Task: estimate the ωB97M-V//ωB97X-D3(BJ) result for the gas-phase dissociation NbOCl → NbCl + O (remark: not checked against measurements).
Answer: bond dissociation energy at 0 K 7.41 eV

Task: estimate the RPBE//rev-vdW-DF2 result for TiI_ads → Ti_ads + I_ads on Al3Ti(110), Al-terminated.
Answer: barrier height from the adsorbed reactant to the transition state 0.95 eV